First-principles data

Task: estimate the HSE06 result for arsenic-site molybdenum in α-As₂Se₃ (4e site, 3-fold Se coordination, ⟨d⟩ = 2.43 Å).
Answer: Mo–Se nearest-neighbour bond length for charge +2 2.27 Å, distance of the Mo atom from the lattice site, charge +2 0.84 Å, Mo–Se nearest-neighbour bond length for charge +1 2.37 Å, distance of the Mo atom from the lattice site, charge +1 0.46 Å, Mo–Se nearest-neighbour bond length for charge 0 2.46 Å and distance of the Mo atom from the lattice site, charge 0 0.49 Å